intermetallic MgHfZrIn3 (I4/mmm); r²SCAN; mean density of states in a window of roughly ±0.4 eV centred on EF 0.478 states/eV per atom; ω_max(Γ) of the simulation cell 230.6 1/cm
intermetallic Pt2AuCu (P4/mmm); PET-OMat-S (machine-learned potential); frequency of the lowest Γ-point optical mode (negative values denote imaginary frequencies) 86.53 1/cm